DFT results

VASP (PBEsol with hybrid band edges) run on SnSe, doped with 10^19.03 cm⁻³ Na, grown at 380 °C with anion share 1 and 10^−2 bar of hydrogen, annealed at 250 °C (remark: in holes, at the solubility limit) finished: log10 of the doping limit per cm³ = 19.72
HSE (33% exact exchange) defect energies in mass action run on GaP, doped with 10^17 cm⁻³ Zn, grown at 900 °C with anion share 0 (remark: in holes, at the solubility limit) finished: log10 of the doping limit per cm³ = 18.24
HSE (33% exact exchange) defect energies in mass action run on zinc-doped GaSb with a dopant concentration of 10^19.6 cm⁻³, grown at 600 °C and anion share 0.5 (remark: in holes, at the solubility limit) finished: log10 of the doping limit per cm³ = 20.44
HSE06 defect energies with mass action run on tantalum-doped WSe2 with a dopant concentration of 10^19.3 cm⁻³, grown at 650 °C and anion share 0.6 (remark: in holes, at the solubility limit) finished: log10 of the doping limit per cm³ = 20.59
Our DFT code (r²SCAN) run on Si, doped with 10^20.4 cm⁻³ Ga, grown at 650 °C with 10^0 bar of hydrogen (remark: in holes, at the solubility limit) finished: log10 of the doping limit per cm³ = 19.54
VASP (PBEsol with hybrid band edges) run on beryllium-doped GaAs with a dopant concentration of 10^17 cm⁻³, grown at 1000 °C and anion share 0.3 (remark: in holes, at the solubility limit) finished: log10 of the doping limit per cm³ = 20.03
VASP (PBEsol with hybrid band edges) run on phosphorus-doped ZnTe with a dopant concentration of 10^17.4 cm⁻³, annealed at 400 °C after growth at 930 °C, an anion share of 0.6 and a hydrogen partial pressure of 10^0 bar (remark: in holes, at the solubility limit) finished: log10 of the doping limit per cm³ = 18.91
Our DFT code (r²SCAN) run on tantalum-doped WS2 with a dopant concentration of 10^20.7 cm⁻³, grown at 1100 °C and anion share 0.8 (remark: in holes, at the solubility limit) finished: log10 of the doping limit per cm³ = 20.82